Calculations on the reaction Ir(hfac)(CO)2(g) + CH3CH2I(g) + 3/2 H2(g) → Ir(s) + 2 CF3CHO(g) + C2H2(g) + 2 CO(g) + CH4(g) + HI(g) (hfac: hexafluoroacetylacetonate) with ωB97M-V with measured sublimation enthalpies (remark: this method missed its lab check) yield a ΔrH(298 K) of 3.06 eV. Calculations on the conversion of 5 Ti(C6H6)2 and 9 SiH2Cl2 gas molecules into one formula unit of solid Ti5Si3 plus 10 C6H6, 6 SiHCl3 and 6 H2 in the gas phase with CCSD(T) with measured sublimation enthalpies and rev-vdW-DF2's formation energy of the solid yield a ΔrH(298 K) of -6.25 eV.